Calculated properties

Calculations on the (11-1) monoclinic Zr(C2O4)(OH)2 surface (C2/c, #15) (H-terminated, with O beneath, from the bulk band edges) with DFT-HSE06 yield an electron affinity of 3.2 eV.
With DFT-HSE06, we obtain for the (001) monoclinic FInS4Sb2 surface (C2/m, #12) (SbS-terminated, with S beneath, from the bulk band edges) a valence band maximum below the vacuum level of 5.6 eV.
Calculations on monoclinic ordered MoTe1.5Se0.5 (Pm, #6) with r²SCAN+rVV10 yield an exfoliation energy (E_exf) of 19.7 meV/Å^2, an exfoliation energy per atom of 71 meV per atom, an exfoliation energy from a more stable stacking of 20.7 meV/Å^2, a monolayer density of states at the Fermi level of 0.21 per eV per atom and a valence–conduction band overlap in the monolayer of 0.23 eV.
With r²SCAN+U, we obtain for the (100) monoclinic LaNaNiO6W surface (P21/m, #11) (terminated by 2 O, with O and LaNiW beneath, from the bulk band edges) a valence band maximum below the vacuum level of 6.7 eV.